PBEsol ΔSCF on r2SCAN+rVV10 geometries run on clean (101)-oriented anatase-type TiO2 surface, surface Ti atom (bonded to 5 O, and to Cl of the adsorbate; 0.8 Å below the adsorbate-free surface's top heavy atom) beside reacted SiH2Cl2 (split into ClH2Si (on O and Ti) and Cl (on Ti)), adsorbed at a surface density of 0.86 × 10¹⁴ per cm² (remark: its lab check passed, but had no case like this; other products may be lower; less sure for a transition metal in a compound) finished: core-level Ti 2p3/2 binding-energy shift (relative to the substrate's own line) = -0.10 eV